DFT results

ordered InBr0.5Cl0.5, 2D sheet | PET-OMat-S (machine-learned potential) (remark: doubtful: the cell and its end members may not have kept one structure) | energy of mixing from InCl and InBr as such sheets: 6.438 meV/atom